Relaxed structures from a DFT study of these cases:
- H2O adsorbed on a full inhibitor layer of 3-hexyne (bound by hexyne + H* → C6H11*; 2.7 per nm²) on amorphous MoO3 with 4.1 OH per nm² (a model of molybdenum's native oxide)
- the reaction C6H11O* + H2O → C6H12O + OH* at a full inhibitor layer of 3-hexyne (bound by hexyne + H* → C6H11*; 2.7 per nm²) on amorphous MoO3 with 4.1 OH per nm² (a model of molybdenum's native oxide)
- the reaction C6H11* + H2O → C6H12O + H* at a full inhibitor layer of 3-hexyne (bound by hexyne + H* → C6H11*; 2.7 per nm²) on amorphous MoO3 with 4.1 OH per nm² (a model of molybdenum's native oxide)

They can include metastable forms and reference structures, such as a clean host or a free molecule. Learned potentials proposed many of the starting structures, and made any amorphous part.

A slab (C24H48Mo24O76), relaxed in r2SCAN+rVV10 with the first 43 atoms held:
172
Lattice="13 0 0 -6.5 11.2583 0 0 0 32.5" pbc="T T F"
O -2.151 4.494 6
O -0.95 9.185 7.229
O 8.567 1.091 7.396
Mo -2.117 4.834 7.626
O -1.539 6.527 7.747
O 6.435 5.624 7.984
O 9.152 5.327 8.115
O -0.499 4.087 8.322
O 10.257 3.019 8.43
O 5.813 8.746 8.506
O 2.169 2.164 8.592
O 3.189 4.625 8.637
Mo -1.074 8.255 8.609
O 0.763 7.199 8.722
Mo 8.963 1.84 8.828
O 2.924 8.847 8.979
O 7.749 3.328 9.081
Mo 7.602 5.463 9.164
O -2.623 8.65 9.317
O 4.824 2.537 9.488
Mo 2.947 3.269 9.6
O 0.022 9.267 9.84
O 9.829 0.616 9.915
O -0.38 1.605 9.937
O 7.693 7.056 9.885
Mo 1.635 8.255 9.87
Mo -0.291 3.282 9.985
O -5.095 9.765 10.029
O 7.378 1.193 10.089
Mo 6.277 8.704 10.109
O -2.503 11.09 10.23
Mo 6.331 2.698 10.397
O 1.331 3.843 10.587
O 6.424 4.612 10.554
O -1.199 6.78 10.633
O 5.244 7.024 10.683
O 5.21 9.742 10.908
Mo -3.538 9.984 10.949
O 9.081 5.018 10.977
O -1.529 3.874 11.064
O 2.178 7.141 11.236
O 3.85 4.557 11.278
O 2.118 9.838 11.312
O 3.03 2.066 11.492
Mo 8.968 0.265 11.612
O 9.048 2.447 11.711
Mo 4.894 5.77 11.883
O -2.701 8.592 12
O 6.043 2.488 12.068
Mo 9.647 4.039 12.3
Mo -1.508 7.232 12.252
O 7.234 8.251 12.344
O -4.072 10.871 12.369
O 10.23 0.241 12.709
O 7.405 0.422 12.776
O 0.152 7.765 12.772
O -2.159 5.763 12.95
O 0.836 1.842 13.105
O 6.111 5.115 13.061
O 3.913 6.692 13.074
Mo 2.769 1.674 13.166
Mo 1.951 7.104 13.202
O 11.092 3.108 13.487
O 4.616 0.897 13.56
O 8.576 4.331 13.641
O 1.471 5.606 13.796
O 3.17 3.108 13.944
Mo 6.337 1.199 14.037
Mo 7.136 8.409 14.067
Mo -0.516 2.316 14.291
O -1.834 7.958 14.513
O 2.204 8.212 14.49
O 5.825 9.543 14.476
H 9.005 2.364 14.56
O 6.21 2.935 14.711
O 6.824 6.823 14.783
O -4.332 8.942 14.812
O 8.464 1.641 14.909
O 2.299 0.644 15.012
H 9.033 0.842 14.974
Mo 6.414 4.797 14.953
H 2.866 9.669 14.989
O 11.899 0.917 15.176
O 6.384 0.13 15.349
O 3.318 10.49 15.316
O 0.224 3.35 15.399
H -1.776 10.625 15.552
O 4.945 5.108 15.673
H 2.245 5.468 15.94
H -0.128 5.828 15.981
Mo -2.67 8.094 15.997
O -3.545 6.553 16.124
O -2.415 10.173 16.132
Mo 4.977 10.291 16.194
O -2.316 4.044 16.255
O 7.563 4.791 16.321
Mo -4.308 10.932 16.49
O -6.075 10.569 16.647
C 0.491 6.329 16.721
O 4.763 8.737 16.792
C 1.892 5.838 16.901
Mo 9.432 4.743 17.147
H 5.788 2.592 17.203
H 2.55 6.666 17.181
O -1.317 7.756 17.171
H 7.126 7.298 17.268
H 1.573 9.603 17.329
C -0.042 7.332 17.435
O -3.985 9.043 17.396
H -0.586 2.156 17.477
H 1.407 3.851 17.615
O 11.055 0.039 17.673
O 2.505 0.733 17.757
H 5.112 1.123 17.912
C 2.024 4.699 17.915
H -0.029 10.072 17.895
O 8.71 3.192 17.968
H 3.062 4.361 17.96
H 7.589 1.058 18.053
C 5.67 2.034 18.133
H 4.765 6.566 18.128
C 0.885 9.545 18.176
C 7.309 7.653 18.278
C -1.057 2.044 18.449
H 5.899 5.238 18.36
O -2.928 5.524 18.519
C 0.594 8.094 18.55
C -4.74 8.57 18.461
C 11.197 0.945 18.658
C 7.033 1.699 18.741
H 5.07 2.641 18.815
H 1.513 7.582 18.837
H 1.718 5.015 18.916
C 5.422 6.086 18.855
C 7.87 2.917 18.995
H -0.6 4.035 18.975
H 1.335 10.071 19.02
H -2.258 9.564 19.294
C 6.461 7.071 19.376
H -0.078 8.058 19.413
C -0.782 3.084 19.48
H 4.184 9.656 19.623
H 9.408 0.551 19.717
H 6.895 1.142 19.671
H 1.309 2.524 19.713
H 4.809 5.695 19.669
H -4.603 10.271 19.722
C -4.347 9.203 19.757
C 10.486 0.541 19.912
H 5.957 7.877 19.921
H -2.568 7.997 20.049
H -1.656 3.237 20.119
C 7.841 3.698 20.088
H 8.503 4.56 20.109
H 7.103 6.57 20.112
C -2.854 9.051 20.051
C 0.435 2.713 20.339
C 4.41 10.408 20.382
H -4.943 8.759 20.556
H 5.484 10.374 20.576
H 10.674 1.287 20.684
H 0.237 1.806 20.914
H 0.676 3.518 21.037
H -2.608 9.481 21.023
H 6.261 2.678 21.104
C 7.01 3.448 21.3
H 3.887 10.132 21.299
H 6.454 4.361 21.545
H 8.381 2.108 22.317
C 7.862 3.049 22.509
H 8.62 3.808 22.717
H 7.249 2.928 23.404

A slab (C24H48Mo24O76), relaxed in r2SCAN+rVV10 with the first 43 atoms held:
172
Lattice="13 0 0 -6.5 11.2583 0 0 0 32.5" pbc="T T F"
O -2.151 4.494 6
O -0.95 9.185 7.229
O 8.567 1.091 7.396
Mo -2.117 4.834 7.626
O -1.539 6.527 7.747
O 6.435 5.624 7.984
O 9.152 5.327 8.115
O -0.499 4.087 8.322
O 10.257 3.019 8.43
O 5.813 8.746 8.506
O 2.169 2.164 8.592
O 3.189 4.625 8.637
Mo -1.074 8.255 8.609
O 0.763 7.199 8.722
Mo 8.963 1.84 8.828
O 2.924 8.847 8.979
O 7.749 3.328 9.081
Mo 7.602 5.463 9.164
O -2.623 8.65 9.317
O 4.824 2.537 9.488
Mo 2.947 3.269 9.6
O 0.022 9.267 9.84
O 9.829 0.616 9.915
O -0.38 1.605 9.937
O 7.693 7.056 9.885
Mo 1.635 8.255 9.87
Mo -0.291 3.282 9.985
O -5.095 9.765 10.029
O 7.378 1.193 10.089
Mo 6.277 8.704 10.109
O -2.503 11.09 10.23
Mo 6.331 2.698 10.397
O 1.331 3.843 10.587
O 6.424 4.612 10.554
O -1.199 6.78 10.633
O 5.244 7.024 10.683
O 5.21 9.742 10.908
Mo -3.538 9.984 10.949
O 9.081 5.018 10.977
O -1.529 3.874 11.064
O 2.178 7.141 11.236
O 3.85 4.557 11.278
O 2.118 9.838 11.312
O 3.037 2.065 11.495
H -1.127 11.037 11.527
O 9.161 2.442 11.605
Mo 9.164 0.256 11.669
Mo 4.889 5.765 11.892
O 5.97 2.349 12.044
O -2.774 8.539 11.961
H 0.113 10.225 11.969
Mo 9.663 4.025 12.284
Mo -1.527 7.228 12.252
O 7.146 8.198 12.348
O -0.663 10.699 12.32
O -4.06 10.866 12.359
O 10.55 0.158 12.587
O 0.141 7.786 12.743
O 7.917 0.724 13.009
O 0.754 1.844 12.989
O 6.065 5.005 13.037
O -2.156 5.753 12.951
O 3.892 6.667 13.093
Mo 2.68 1.752 13.176
Mo 1.928 7.066 13.196
O 11.07 3.122 13.504
O 8.533 4.315 13.584
O 1.389 5.572 13.744
O 4.427 0.996 13.78
Mo 6.274 1.028 13.864
O 2.977 3.237 13.895
Mo 7.064 8.289 14.079
Mo -0.559 2.243 14.25
O -1.877 8.013 14.438
O 2.141 8.137 14.519
O 5.742 9.374 14.547
O 6.576 2.677 14.622
O 6.847 6.664 14.758
O -4.417 8.892 14.779
Mo 6.622 4.602 14.871
O 2.079 0.713 14.973
H 2.798 9.561 14.984
O 11.869 0.812 15.086
H -2.27 10.715 15.069
O -0.004 11.224 15.144
O 3.273 10.388 15.266
O 0.204 3.227 15.387
O 5.135 4.722 15.62
H 2.2 5.502 15.93
H -0.155 5.967 15.899
Mo -2.691 8.198 15.935
O -2.558 10.3 15.901
O -3.518 6.642 16.143
O 7.746 4.697 16.249
Mo 4.864 10.266 16.195
O -2.072 4.289 16.419
Mo -4.433 11 16.464
C 0.458 6.435 16.664
O 6.837 10.561 16.668
C 1.835 5.889 16.881
O 4.681 8.756 16.91
H 5.94 2.604 17.123
O -1.302 7.934 17.087
Mo 9.55 4.854 17.209
H 2.516 6.69 17.181
H 7.195 7.365 17.193
H 1.684 9.61 17.336
C -0.057 7.446 17.38
O -3.964 9.15 17.366
H -0.682 2.224 17.487
O 10.956 0.106 17.611
H 1.245 3.926 17.581
O 2.412 0.807 17.719
H 5.321 1.078 17.753
H 7.802 1.088 17.913
C 1.89 4.746 17.898
H 0.097 10.169 17.852
C 5.845 1.997 18.023
O 8.905 3.238 17.976
H 2.911 4.362 17.971
H 4.888 6.481 17.995
H 6.087 5.209 18.225
C 7.365 7.698 18.212
C 0.97 9.592 18.162
C -4.707 8.632 18.424
C -1.092 2.043 18.476
C 0.583 8.161 18.522
C 7.219 1.682 18.621
O -2.984 5.691 18.617
C 11.174 0.933 18.654
H 5.222 2.548 18.73
C 5.557 6.023 18.724
H 1.461 7.595 18.837
C 8.019 2.909 18.948
H 1.571 5.076 18.89
H 1.425 10.09 19.019
H -0.64 4.007 19.096
C 6.533 7.052 19.285
H -2.247 9.649 19.289
H -0.118 8.162 19.362
H 7.091 1.077 19.522
H 4.95 5.583 19.519
H 4.233 9.581 19.485
H 1.338 2.505 19.639
C -0.774 3.024 19.554
C -4.333 9.247 19.732
H -4.608 10.31 19.713
H 9.457 0.455 19.797
H 5.975 7.817 19.836
C 10.545 0.443 19.92
H 7.191 6.571 20.02
H -2.538 8.068 20.024
C -2.84 9.117 20.035
C 7.925 3.645 20.068
H -1.614 3.12 20.248
H 8.565 4.52 20.152
C 0.497 2.636 20.321
C 4.507 10.287 20.271
H 5.593 10.253 20.385
H -4.927 8.777 20.517
H 10.781 1.138 20.727
H 0.35 1.692 20.851
H 6.344 2.533 20.983
H -2.608 9.54 21.014
H 0.759 3.404 21.052
C 7.05 3.328 21.233
H 4.054 9.951 21.205
H 6.446 4.21 21.477
H 8.435 2.02 22.273
C 7.864 2.93 22.468
H 8.574 3.715 22.735
H 7.217 2.751 23.328

A slab (C24H46Mo24O75), relaxed in r2SCAN+rVV10 with the first 43 atoms held:
169
Lattice="13 0 0 -6.5 11.2583 0 0 0 32.5" pbc="T T F"
O -2.151 4.494 6
O -0.95 9.185 7.229
O 8.567 1.091 7.396
Mo -2.117 4.834 7.626
O -1.539 6.527 7.747
O 6.435 5.624 7.984
O 9.152 5.327 8.115
O -0.499 4.087 8.322
O 10.257 3.019 8.43
O 5.813 8.746 8.506
O 2.169 2.164 8.592
O 3.189 4.625 8.637
Mo -1.074 8.255 8.609
O 0.763 7.199 8.722
Mo 8.963 1.84 8.828
O 2.924 8.847 8.979
O 7.749 3.328 9.081
Mo 7.602 5.463 9.164
O -2.623 8.65 9.317
O 4.824 2.537 9.488
Mo 2.947 3.269 9.6
O 0.022 9.267 9.84
O 9.829 0.616 9.915
O -0.38 1.605 9.937
O 7.693 7.056 9.885
Mo 1.635 8.255 9.87
Mo -0.291 3.282 9.985
O -5.095 9.765 10.029
O 7.378 1.193 10.089
Mo 6.277 8.704 10.109
O -2.503 11.09 10.23
Mo 6.331 2.698 10.397
O 1.331 3.843 10.587
O 6.424 4.612 10.554
O -1.199 6.78 10.633
O 5.244 7.024 10.683
O 5.21 9.742 10.908
Mo -3.538 9.984 10.949
O 9.081 5.018 10.977
O -1.529 3.874 11.064
O 2.178 7.141 11.236
O 3.85 4.557 11.278
O 2.118 9.838 11.312
O 3.045 2.051 11.443
Mo 9.019 0.256 11.622
O 9.067 2.451 11.727
Mo 4.901 5.762 11.89
O -2.712 8.596 11.981
O 5.972 2.436 12.056
Mo 9.65 4.049 12.306
Mo -1.508 7.239 12.251
O 7.18 8.266 12.364
O -4.09 10.895 12.353
O 10.318 0.199 12.665
O 7.524 0.5 12.847
O 0.157 7.747 12.772
O 0.833 2.031 12.974
O -2.159 5.777 12.952
Mo 2.718 1.704 13.117
O 6.087 5.078 13.077
O 3.922 6.696 13.078
Mo 1.971 7.127 13.206
O 11.082 3.172 13.535
O 4.546 0.753 13.605
O 8.557 4.414 13.611
O 3.279 3.094 13.878
O 1.512 5.666 13.904
Mo 6.269 1.17 13.975
Mo 7.086 8.385 14.09
Mo -0.515 2.317 14.241
O -1.872 8.068 14.428
O 2.219 8.309 14.425
O 6.572 2.836 14.648
O 5.701 9.394 14.553
O 6.917 6.758 14.785
O -4.41 9.004 14.805
O 2.127 0.766 14.905
O 11.949 0.804 14.938
Mo 6.669 4.75 14.926
H 2.772 9.7 14.987
H -2.287 10.779 14.959
O 6.543 0.216 15.336
O 3.243 10.499 15.36
O 0.163 3.243 15.473
O 5.208 4.882 15.72
O -2.517 10.407 15.834
Mo -2.624 8.324 15.945
H 2.577 6.213 16.059
O -3.477 6.806 16.25
Mo 4.878 10.383 16.181
O 7.86 4.791 16.257
Mo -4.4 11.084 16.428
H 0.03 5.999 16.463
O -6.112 10.623 16.594
O -1.865 4.668 16.684
C 0.697 6.76 16.859
C 2.126 6.373 17.044
O -1.167 8.165 17.021
O 4.767 8.931 17.026
H 7.418 1.614 17.095
C 0.186 7.955 17.184
Mo 9.595 5 17.302
H 7.227 7.63 17.262
H 1.679 4.275 17.365
H 1.903 9.17 17.363
O -3.862 9.319 17.395
H 0.391 10.043 17.411
O 11.155 0.358 17.541
H 2.696 7.173 17.52
H 4.592 2.605 17.63
O 2.38 0.928 17.665
H -1.004 2.677 17.723
H 3.31 4.75 17.844
C 2.268 5.068 17.831
C 0.889 9.139 17.769
O 9.109 3.27 17.915
H 5.108 6.498 18.038
C 7.228 1.92 18.119
H 5.688 0.472 18.334
C 7.437 7.94 18.281
H 6.392 5.356 18.428
C -4.591 8.831 18.476
C 11.809 0.824 18.638
C -0.782 2.103 18.619
C 4.841 2.421 18.677
C 8.07 2.81 18.664
C 5.992 1.416 18.795
O -3.283 5.838 18.776
C 5.768 6.156 18.837
H 1.929 5.191 18.862
H -0.51 4.81 19.021
H 5.12 3.378 19.121
H 3.94 2.054 19.169
H 1.039 2.863 19.334
C 0.934 9.113 19.297
H -2.084 9.765 19.256
H 3.773 9.82 19.293
H 6.203 10.293 19.283
C 6.614 7.308 19.363
H 5.15 5.727 19.628
H 1.561 8.291 19.65
C -0.004 2.802 19.677
H -0.061 8.978 19.718
H 1.344 10.048 19.682
C 5.518 11.045 19.694
H 5.951 8.056 19.815
C -4.153 9.422 19.775
H -4.391 10.493 19.77
H 6.185 1.202 19.851
C -0.52 4.218 19.937
H -2.383 8.186 19.991
C -2.658 9.243 20.022
C 8.015 3.338 20.066
H 8.317 4.389 20.061
C 4.223 10.361 20.126
H 7.269 6.954 20.167
H -1.546 4.208 20.308
H 6.988 3.301 20.432
H 12.52 0.242 20.548
H 3.498 11.09 20.489
H 0.012 2.225 20.605
H 9.943 2.485 20.592
H -4.74 8.97 20.577
H 0.104 4.726 20.676
H 4.415 9.644 20.926
C 8.933 2.548 21.003
H -2.373 9.653 20.993
H 8.561 1.53 21.131
H 8.989 3.018 21.986

A slab (C18H36Mo24O75), relaxed in r2SCAN+rVV10 with the first 43 atoms held:
153
Lattice="13 0 0 -6.5 11.2583 0 0 0 32.5" pbc="T T F"
O -2.151 4.494 6
O -0.95 9.185 7.229
O 8.567 1.091 7.396
Mo -2.117 4.834 7.626
O -1.539 6.527 7.747
O 6.435 5.624 7.984
O 9.152 5.327 8.115
O -0.499 4.087 8.322
O 10.257 3.019 8.43
O 5.813 8.746 8.506
O 2.169 2.164 8.592
O 3.189 4.625 8.637
Mo -1.074 8.255 8.609
O 0.763 7.199 8.722
Mo 8.963 1.84 8.828
O 2.924 8.847 8.979
O 7.749 3.328 9.081
Mo 7.602 5.463 9.164
O -2.623 8.65 9.317
O 4.824 2.537 9.488
Mo 2.947 3.269 9.6
O 0.022 9.267 9.84
O 9.829 0.616 9.915
O -0.38 1.605 9.937
O 7.693 7.056 9.885
Mo 1.635 8.255 9.87
Mo -0.291 3.282 9.985
O -5.095 9.765 10.029
O 7.378 1.193 10.089
Mo 6.277 8.704 10.109
O -2.503 11.09 10.23
Mo 6.331 2.698 10.397
O 1.331 3.843 10.587
O 6.424 4.612 10.554
O -1.199 6.78 10.633
O 5.244 7.024 10.683
O 5.21 9.742 10.908
Mo -3.538 9.984 10.949
O 9.081 5.018 10.977
O -1.529 3.874 11.064
O 2.178 7.141 11.236
O 3.85 4.557 11.278
O 2.118 9.838 11.312
O 3.037 2.05 11.444
Mo 9.019 0.256 11.621
O 9.066 2.453 11.726
Mo 4.907 5.758 11.888
O -2.712 8.595 11.976
O 5.964 2.436 12.054
Mo 9.654 4.048 12.305
Mo -1.507 7.24 12.253
O 7.144 8.267 12.383
O -4.092 10.887 12.355
O 10.318 0.209 12.665
O 7.517 0.503 12.833
O 0.162 7.74 12.781
O -2.161 5.779 12.947
O 0.807 1.961 12.959
Mo 2.704 1.685 13.112
O 6.087 5.063 13.082
O 3.921 6.683 13.075
Mo 1.96 7.08 13.204
O 11.106 3.171 13.511
O 4.527 0.757 13.594
O 8.573 4.408 13.623
O 1.496 5.588 13.824
O 3.229 3.08 13.889
Mo 6.255 1.167 13.957
Mo 7.064 8.375 14.114
Mo -0.509 2.309 14.237
O -1.883 8.069 14.418
O 2.218 8.196 14.486
O 6.576 2.823 14.639
O 5.707 9.379 14.615
O 6.909 6.731 14.806
O -4.436 9.015 14.814
O 2.107 0.736 14.907
Mo 6.66 4.746 14.932
O 11.89 0.853 15.017
H 2.86 9.544 14.966
H -2.299 10.765 14.959
O 6.524 0.192 15.304
O 3.32 10.377 15.286
O 0.233 3.245 15.421
O 5.198 4.842 15.727
O -2.529 10.395 15.834
Mo -2.621 8.315 15.946
O -1.879 4.685 16.066
H 2.334 5.689 16.1
O -3.514 6.815 16.218
O 7.852 4.753 16.275
Mo 4.856 10.452 16.265
Mo -4.42 11.061 16.43
H -0.15 5.824 16.615
O 6.836 10.663 16.63
H 7.621 1.502 16.815
C 0.591 6.561 16.909
Mo 9.737 4.89 17.005
O -1.153 8.118 16.997
C 1.988 6.064 17.069
C 0.192 7.82 17.13
H 2.018 8.849 17.111
H 0.615 9.891 17.076
O 4.755 9.052 17.184
H 10.575 1.366 17.306
H 7.194 7.657 17.267
H 2.668 6.867 17.365
O -3.873 9.3 17.387
O 10.837 0.451 17.522
H 4.906 2.429 17.514
O 9.423 3.051 17.491
C 1.025 8.991 17.54
O 2.394 0.909 17.65
H 1.406 4.089 17.757
C 7.542 1.743 17.87
H 5.189 6.341 18.01
H 6.039 0.276 18.147
H 3.079 4.517 18.122
C 2.06 4.905 18.069
C 7.424 7.94 18.29
C 8.463 2.58 18.361
C 5.184 2.21 18.549
H 6.526 5.323 18.539
O -2.867 5.57 18.509
C -4.579 8.802 18.486
C 6.352 1.219 18.605
C 5.826 6.097 18.863
H 4.301 1.811 19.049
H 5.461 3.154 19.022
H 1.758 5.226 19.069
C 1.149 9.167 19.054
H -2.073 9.856 19.182
H 1.764 10.04 19.28
C 6.561 7.338 19.357
H 1.616 8.289 19.504
H 0.173 9.306 19.521
H 6.596 0.998 19.648
H 5.193 5.675 19.645
H 5.823 8.08 19.685
C 8.595 3.066 19.767
H 10.763 3.193 19.816
H 8.462 4.154 19.794
C -4.1 9.375 19.778
H -4.399 10.43 19.824
H -2.251 8.236 19.864
C -2.586 9.272 19.948
H 7.162 7.093 20.238
H 10.121 1.638 20.358
H 7.787 2.635 20.361
C 9.956 2.717 20.374
H -4.619 8.868 20.593
H -2.282 9.657 20.923
H 10.015 3.062 21.406

A molecule (C6H12O), relaxed in r2SCAN+rVV10:
19
C6H12O
O 0.073 -0.992 -2.211
H -0.369 1.471 -1.553
C 1.746 -1.985 0.092
C 0.276 -1.557 0.06
C 0.024 -0.476 -0.939
C -0.196 0.82 -0.695
C -0.26 1.479 0.646
C -1.663 1.981 0.992
H 1.893 -2.813 0.787
H 2.38 -1.156 0.408
H 2.075 -2.306 -0.896
H -0.044 -1.231 1.048
H -0.347 -2.414 -0.214
H 0.089 0.797 1.423
H 0.432 2.329 0.662
H -1.673 2.507 1.949
H -2.366 1.148 1.05
H -2.029 2.669 0.228
H -0.042 -0.27 -2.838

A slab (C24H48Mo24O76), relaxed in r2SCAN+rVV10 with the first 43 atoms held:
172
Lattice="13 0 0 -6.5 11.2583 0 0 0 32.5" pbc="T T F"
O -2.151 4.494 6
O -0.95 9.185 7.229
O 8.567 1.091 7.396
Mo -2.117 4.834 7.626
O -1.539 6.527 7.747
O 6.435 5.624 7.984
O 9.152 5.327 8.115
O -0.499 4.087 8.322
O 10.257 3.019 8.43
O 5.813 8.746 8.506
O 2.169 2.164 8.592
O 3.189 4.625 8.637
Mo -1.074 8.255 8.609
O 0.763 7.199 8.722
Mo 8.963 1.84 8.828
O 2.924 8.847 8.979
O 7.749 3.328 9.081
Mo 7.602 5.463 9.164
O -2.623 8.65 9.317
O 4.824 2.537 9.488
Mo 2.947 3.269 9.6
O 0.022 9.267 9.84
O 9.829 0.616 9.915
O -0.38 1.605 9.937
O 7.693 7.056 9.885
Mo 1.635 8.255 9.87
Mo -0.291 3.282 9.985
O -5.095 9.765 10.029
O 7.378 1.193 10.089
Mo 6.277 8.704 10.109
O -2.503 11.09 10.23
Mo 6.331 2.698 10.397
O 1.331 3.843 10.587
O 6.424 4.612 10.554
O -1.199 6.78 10.633
O 5.244 7.024 10.683
O 5.21 9.742 10.908
Mo -3.538 9.984 10.949
O 9.081 5.018 10.977
O -1.529 3.874 11.064
O 2.178 7.141 11.236
O 3.85 4.557 11.278
O 2.118 9.838 11.312
O 3.053 2.062 11.493
Mo 8.967 0.265 11.613
O 9.048 2.447 11.713
Mo 4.896 5.769 11.882
O -2.708 8.588 11.994
O 6.03 2.477 12.066
Mo 9.651 4.04 12.298
Mo -1.507 7.233 12.252
O 7.202 8.25 12.341
O -4.063 10.873 12.373
O 10.233 0.241 12.706
O 7.411 0.423 12.784
O 0.153 7.766 12.772
O -2.153 5.764 12.952
O 0.854 1.879 13.083
O 6.108 5.112 13.066
O 3.917 6.696 13.071
Mo 2.789 1.68 13.168
Mo 1.956 7.113 13.201
O 11.099 3.112 13.486
O 4.614 0.858 13.634
O 8.585 4.337 13.641
O 1.48 5.618 13.807
O 3.206 3.115 13.935
Mo 6.362 1.2 14.065
Mo 7.093 8.414 14.063
Mo -0.499 2.327 14.278
H 9.025 2.411 14.524
O -1.849 7.987 14.482
O 2.21 8.231 14.479
O 5.79 9.557 14.477
O 6.21 2.943 14.723
O 6.78 6.835 14.787
O -4.375 8.944 14.802
O 8.49 1.691 14.887
O 2.231 0.686 15.003
H 9.056 0.89 14.955
Mo 6.398 4.803 14.961
H 2.846 9.703 14.976
H -2.14 10.64 15.146
O 11.914 0.924 15.157
O 3.295 10.523 15.31
O 6.475 0.158 15.378
O 0.225 3.362 15.395
O 4.93 5.103 15.689
H 2.24 5.534 15.952
H -0.135 5.896 15.968
Mo -2.686 8.143 15.964
O -2.471 10.246 15.971
O -3.557 6.605 16.111
Mo 4.95 10.32 16.19
O -2.305 4.109 16.251
O 7.562 4.82 16.317
Mo -4.345 10.974 16.485
C 0.477 6.398 16.714
O -6.101 10.58 16.66
O 4.734 8.771 16.801
C 1.876 5.904 16.91
Mo 9.431 4.79 17.14
O -1.327 7.839 17.141
H 5.79 2.649 17.21
H 2.532 6.731 17.198
H 7.167 7.383 17.269
H 1.582 9.665 17.343
C -0.058 7.405 17.419
O -3.94 9.12 17.395
H -0.61 2.202 17.463
H 1.385 3.916 17.615
O 11.032 0.085 17.659
O 2.488 0.772 17.75
H 5.12 1.175 17.908
C 1.996 4.764 17.925
H -0.028 10.141 17.875
H 7.594 1.107 18.044
O 8.727 3.234 17.965
H 3.033 4.428 17.983
C 5.677 2.085 18.137
H 4.819 6.628 18.118
C 0.877 9.61 18.176
C 7.355 7.731 18.28
C -1.076 2.086 18.436
H 5.955 5.304 18.369
O -2.941 5.586 18.509
C 0.572 8.16 18.542
C -4.689 8.642 18.468
C 11.18 0.986 18.646
C 7.043 1.747 18.737
H 5.079 2.685 18.825
H 1.484 7.64 18.838
H 1.676 5.078 18.921
C 5.472 6.156 18.853
C 7.883 2.963 18.99
H -0.619 4.077 18.964
H 1.312 10.132 19.03
H -2.197 9.608 19.303
C 6.504 7.148 19.376
H -0.109 8.125 19.398
C -0.8 3.125 19.469
H 4.177 9.695 19.613
H 9.396 0.586 19.713
H 6.908 1.187 19.666
H 1.292 2.566 19.699
H 4.853 5.769 19.665
H -4.535 10.337 19.732
C -4.289 9.267 19.764
C 10.475 0.58 19.903
H 5.992 7.953 19.915
H -1.673 3.277 20.109
C 7.854 3.747 20.081
H 8.517 4.608 20.101
H 7.145 6.654 20.117
H -2.524 8.043 20.054
C -2.798 9.099 20.059
C 0.419 2.754 20.325
C 4.405 10.447 20.371
H -4.89 8.825 20.56
H 5.481 10.417 20.559
H 10.665 1.325 20.675
H 0.222 1.846 20.9
H 0.66 3.558 21.024
H -2.548 9.524 21.032
H 6.279 2.723 21.102
C 7.018 3.504 21.292
H 3.888 10.171 21.29
H 6.451 4.414 21.522
H 8.397 2.191 22.334
C 7.869 3.13 22.51
H 8.618 3.899 22.71
H 7.253 3.016 23.404
